Relaxed structures from a DFT study of an ordered monolayer of the thiol C12H26S (R-SH → RS* + H*, R = dodecyl, H* on a surface anion) on bare hexagonal La2O3(0001)

They can include metastable forms, forms that only their symmetry keeps from distorting, and reference structures, such as a clean host or a free molecule. Many lattices were held, and may come from another functional. Learned potentials proposed many of the starting structures, and made any amorphous part.

A slab (24 C, 52 H, 20 La, 30 O and 2 S atoms), relaxed in rev-vdW-DF2 with the first 25 atoms held:
128
Lattice="-9.8216 3.4023 0 0 -6.8046 0 0 0 48" pbc="T T F"
O -1.966 -5.671 1
O -7.859 -2.269 1
O -3.93 -2.269 1
O -0.001 -2.269 1
O -5.894 1.134 1
La -3.93 -4.537 1.603
La -0.001 -4.537 1.603
La -5.894 -1.135 1.603
La -1.965 -1.135 1.603
La -7.858 2.267 1.603
O -5.895 -3.402 3.106
O -1.966 -3.402 3.106
O -7.859 0 3.106
O -3.931 0 3.106
O -0.002 0 3.106
La -1.969 -5.674 4.585
La -7.862 -2.271 4.585
La -3.933 -2.271 4.585
La -0.005 -2.271 4.585
La -5.898 1.131 4.585
O -3.933 -4.539 5.241
O -0.004 -4.539 5.241
O -5.897 -1.137 5.241
O -1.968 -1.137 5.241
O -7.861 2.265 5.241
O -7.92 -2.325 6.983
O -3.89 -2.328 7.01
O -1.998 -5.662 7.073
O -9.784 1.195 7.053
O -5.899 1.189 7.196
La -0.002 -4.505 7.723
La -5.918 -1.192 7.696
La -1.995 -1.148 7.696
La -7.859 2.313 7.714
La -3.896 -4.522 7.751
O -1.636 -3.17 9.2
O -5.906 -3.083 9.259
O -7.825 -0.509 9.29
O -4.172 -0.387 9.258
O -0.246 -6.542 9.386
O -3.773 -4.651 10.341
O -7.866 2.144 10.303
La -5.843 1.116 10.564
La -7.836 -2.363 10.72
La -4.005 -2.334 10.699
La -0.13 -2.135 10.746
La -1.857 -5.794 10.899
O -2.158 -1.187 11.39
O -5.974 -1 11.806
O -9.811 -0.898 11.755
H -3.998 1.008 12.581
H -9.756 -1.158 12.703
H -5.858 -1.233 12.751
S -5.485 -3.887 12.974
S -9.591 -3.382 13.024
H -8.259 0.664 13.392
C -4.236 -5.146 13.455
H -0.912 -2.063 13.492
H -3.288 -4.64 13.73
C -0.113 -1.483 14.005
H -3.26 -0.796 13.95
H -5.62 0.233 14.282
C -8.731 1.037 14.325
C -4.675 0.725 14.578
H -0.115 -4.135 14.723
H -7.54 -1.503 14.678
H -7.951 1.645 14.816
H -0.576 -1.144 14.947
C -3.601 -0.32 14.893
C -9.138 -0.14 15.216
H -2.576 -2.861 15.318
H -2.709 0.189 15.308
H -4.914 -1.962 15.394
H -4.916 1.315 15.479
C -7.995 -1.079 15.595
H -9.236 -2.803 15.944
C -4.078 -1.404 15.857
H -6.835 -3.579 16.024
H -7.2 -0.505 16.109
H -9.603 0.257 16.14
C -2.973 -2.386 16.238
C -8.461 -2.228 16.487
H -1.891 -4.894 16.654
H -2.122 -1.831 16.683
H -4.276 -4.024 16.765
H -4.485 -0.935 16.774
C -7.339 -3.17 16.922
C -3.427 -3.473 17.208
H -8.606 1.911 17.258
H -8.96 -1.814 17.386
H -6.226 1.102 17.418
H -6.568 -2.595 17.47
C -2.313 -4.451 17.578
C -7.84 2.493 17.808
H -1.163 -0.13 18.022
H -3.563 0.645 18.018
H -1.48 -3.894 18.05
H -3.824 -3.002 18.128
C -6.739 1.549 18.292
C -2.766 -5.571 18.512
H -8.363 -3.886 18.685
H -8.026 -0.151 18.659
H -5.968 -4.673 18.831
H -5.616 -0.931 18.83
C -1.629 0.302 18.929
C -7.256 0.433 19.2
H -0.493 -2.19 19.296
H -0.834 -5.909 19.422
H -3.235 -5.134 19.416
H -2.884 -1.401 19.375
C -6.163 -0.512 19.698
C -2.069 -0.828 19.858
H -7.44 -2.234 19.959
H -7.772 0.882 20.071
H -5.037 -3.03 20.212
C -0.932 -1.781 20.225
H -5.415 0.062 20.279
C -6.702 -1.661 20.551
H -2.169 -3.524 20.66
H -0.121 -1.208 20.713
H -2.507 -0.399 20.78
C -1.37 -2.93 21.132
C -5.605 -2.6 21.054
H -0.533 -3.611 21.356
H -7.259 -1.245 21.411
H -6.02 -3.436 21.639
H -4.885 -2.063 21.695
H -1.762 -2.552 22.091

A slab (24 C, 52 H, 20 La, 30 O and 2 S atoms), relaxed in rev-vdW-DF2 with the first 25 atoms held:
128
Lattice="-9.8216 3.4023 0 0 -6.8046 0 0 0 48" pbc="T T F"
O -1.966 -5.671 1
O -7.859 -2.269 1
O -3.93 -2.269 1
O -0.001 -2.269 1
O -5.894 1.134 1
La -3.93 -4.537 1.603
La -0.001 -4.537 1.603
La -5.894 -1.135 1.603
La -1.965 -1.135 1.603
La -7.858 2.267 1.603
O -5.895 -3.402 3.106
O -1.966 -3.402 3.106
O -7.859 0 3.106
O -3.931 0 3.106
O -0.002 0 3.106
La -1.969 -5.674 4.585
La -7.862 -2.271 4.585
La -3.933 -2.271 4.585
La -0.005 -2.271 4.585
La -5.898 1.131 4.585
O -3.933 -4.539 5.241
O -0.004 -4.539 5.241
O -5.897 -1.137 5.241
O -1.968 -1.137 5.241
O -7.861 2.265 5.241
O -1.997 -5.704 6.994
O -7.83 -2.299 7.016
O -3.872 -2.259 7.07
O -5.979 1.141 7.093
O -9.813 1.167 7.165
La -3.958 -4.554 7.693
La -0.015 -4.575 7.685
La -5.877 -1.146 7.697
La -1.937 -1.091 7.737
La -7.897 2.319 7.79
O -9.777 -2.962 9.122
O -5.587 -3.346 9.335
O -2.3 -3.957 9.394
O -7.672 -0.38 9.392
O -4.25 -0.014 9.373
O -1.799 -1.36 10.172
O -7.942 2.21 10.448
La -1.892 -5.838 10.732
La -3.833 -2.384 10.65
La -7.943 -2.294 10.712
La -5.959 1.042 10.707
La -9.762 0.931 11.107
O -0.032 -4.716 11.531
O -3.973 -4.635 11.83
O -5.816 -1.321 11.756
H -5.881 -1.068 12.702
H -3.976 -4.666 12.807
S -1.966 -1.195 12.918
H -8.405 -3.785 13.321
S -7.549 0.72 13.26
H -5.955 -3.411 13.504
H -0.623 -5.786 14.036
C -7.806 2.377 14.004
C -6.52 -3.707 14.41
H -2.274 -5.47 14.581
H -5.09 -1.266 14.713
C -1.692 -0.749 14.676
C -1.366 -6.067 14.806
H -7.528 -1.813 14.764
H -8.441 2.238 14.896
H -5.873 -4.417 14.959
H -0.855 -1.362 15.047
C -6.804 -2.477 15.276
H -2.583 -1.018 15.266
H -9.597 -0.523 15.456
C -5.564 -1.658 15.637
H -4.289 0.818 15.939
H -1.39 -3.589 16.099
H -4.804 -2.312 16.11
H -6.695 0.116 16.087
C -0.822 -5.677 16.18
H -7.301 -2.808 16.21
C -0.476 -4.19 16.275
H -9.735 -2.872 16.388
C -5.898 -0.487 16.562
C -4.706 0.411 16.884
H -8.632 1.358 16.935
H -1.551 -5.943 16.97
H -3.457 -3.917 17.206
H -3.894 -0.193 17.337
H -5.869 -4.633 17.364
H -6.326 -0.88 17.506
H -0.437 -1.721 17.554
C -9.682 -0.403 17.619
C -9.346 1.082 17.737
H -8.764 -1 17.784
C -5.059 1.568 17.819
C -3.872 -4.331 18.146
H -0.555 -4.086 18.436
H -7.733 -3.549 18.426
H -2.615 -1.876 18.47
H -3.062 -4.937 18.593
H -5.041 -2.58 18.651
H -5.48 1.162 18.76
H -9.37 -3.266 19.03
C -4.224 -3.184 19.094
C -8.754 1.467 19.091
C -8.448 -3.847 19.22
H -7.831 0.882 19.268
C -3.039 -2.271 19.415
H -1.781 0.221 19.72
H -2.231 -2.868 19.882
H -6.961 -1.612 19.915
H -4.212 -0.514 19.857
H -9.459 1.169 19.893
H -4.631 -3.6 20.036
C -3.405 -1.103 20.331
C -7.875 -3.457 20.582
H -8.579 -1.411 20.598
C -2.221 -0.188 20.646
C -7.625 -1.958 20.732
H -6.93 -4.007 20.753
H -1.422 -0.734 21.176
H -3.83 -1.498 21.272
H -2.522 0.663 21.278
H -8.568 -3.792 21.379
H -6.083 0.287 21.428
C -7.005 -1.58 22.077
H -7.697 0.489 22.142
H -6.055 -2.131 22.203
C -6.756 -0.079 22.221
H -7.669 -1.928 22.89
H -6.294 0.167 23.19

A slab (24 C, 52 H, 20 La, 30 O and 2 S atoms), relaxed in rev-vdW-DF2 with the first 25 atoms held:
128
Lattice="-9.8216 3.4023 0 0 -6.8046 0 0 0 48" pbc="T T F"
O -1.966 -5.671 1
O -7.859 -2.269 1
O -3.93 -2.269 1
O -0.001 -2.269 1
O -5.894 1.134 1
La -3.93 -4.537 1.603
La -0.001 -4.537 1.603
La -5.894 -1.135 1.603
La -1.965 -1.135 1.603
La -7.858 2.267 1.603
O -5.895 -3.402 3.106
O -1.966 -3.402 3.106
O -7.859 0 3.106
O -3.931 0 3.106
O -0.002 0 3.106
La -1.969 -5.674 4.585
La -7.862 -2.271 4.585
La -3.933 -2.271 4.585
La -0.005 -2.271 4.585
La -5.898 1.131 4.585
O -3.933 -4.539 5.241
O -0.004 -4.539 5.241
O -5.897 -1.137 5.241
O -1.968 -1.137 5.241
O -7.861 2.265 5.241
O -2.006 -5.702 6.999
O -7.815 -2.311 7.012
O -3.859 -2.261 7.089
O -0.011 -2.227 7.145
O -5.97 1.144 7.069
La -3.956 -4.557 7.694
La -0.002 -4.567 7.669
La -5.863 -1.14 7.682
La -1.929 -1.078 7.776
La -7.907 2.301 7.763
O -0.021 -6.377 9.064
O -7.662 -0.421 9.336
O -4.221 0.058 9.308
O -2.155 -3.848 9.383
O -5.594 -3.404 9.362
O -1.827 -1.246 10.383
O -8.027 2.153 10.364
La -7.893 -2.359 10.639
La -1.872 -5.756 10.696
La -3.81 -2.395 10.687
La -5.997 1.036 10.663
La -9.818 0.848 11.131
O -9.764 -1.419 11.537
O -5.783 -1.287 11.687
O -4.004 -4.766 11.787
H -6.482 -3.873 12.588
H -5.965 -1.031 12.618
H -3.92 -4.547 12.739
H -0.917 -0.63 12.8
S -2.202 -2.685 13.214
S -7.627 0.854 13.257
C -7.078 -4.214 13.472
H -7.97 -3.555 13.525
H -2.522 -0.281 13.483
C -1.657 -0.974 13.569
H -5.161 -2.246 13.972
H -9.807 -2.385 14.253
H -5.321 -4.63 14.672
C -6.213 -3.975 14.714
C -5.8 -2.506 14.837
H -6.704 -1.866 14.779
C -0.983 -0.79 14.926
H -0.106 -1.462 14.976
C -0.568 -6.138 15.13
H -1.469 -5.493 15.146
H -4.146 -0.342 15.284
H -6.781 -4.293 15.606
H -1.677 -1.114 15.723
H -8.72 -0.635 15.673
H -4.065 -2.715 16.111
C -5.015 -2.148 16.098
H -5.68 -0.089 16.125
C -4.725 -0.647 16.181
H -8.639 -3.08 16.363
C -9.574 -2.487 16.398
H -3.204 -5.177 16.611
H -0.37 -3.833 16.62
C -9.245 -1.006 16.575
H -5.583 -2.461 16.996
H -7.655 1.186 17.071
H -0.311 -6.26 17.28
C -3.96 -0.227 17.435
H -4.701 -5.002 17.534
H -2.988 -0.755 17.471
C -3.724 1.281 17.527
H -7.434 -1.224 17.744
C -8.404 -0.695 17.811
H -2.211 -3.242 17.903
C -8.159 0.803 17.98
H -9.134 1.327 18.024
H -4.514 -0.563 18.333
H -6.714 -3.708 18.445
H -1.934 -5.614 18.742
H -8.904 -1.095 18.716
C -2.915 -5.1 18.754
C -2.694 -3.59 18.838
H -3.675 -3.078 18.878
H -6.335 0.698 19.143
H -1.152 -1.305 19.15
C -7.331 1.175 19.21
C -7.164 -4.119 19.37
H -8.162 -3.647 19.453
H -3.428 -5.45 19.672
H -5.703 -1.815 19.726
H -0.863 -3.658 19.995
C -1.847 -3.15 20.033
C -1.637 -1.636 20.089
H -2.622 -1.135 20.111
H -7.807 0.756 20.118
H -5.312 -4.186 20.489
C -6.307 -3.707 20.566
C -6.134 -2.191 20.673
H -7.13 -1.719 20.756
H -2.329 -3.49 20.971
C -0.804 -1.175 21.285
H -0.658 -0.083 21.278
H -9.629 1.756 21.282
H -6.762 -4.094 21.499
H -4.252 -2.201 21.775
C -5.257 -1.752 21.844
H -5.134 -0.657 21.87
H -1.295 -1.441 22.235
H -5.694 -2.064 22.806
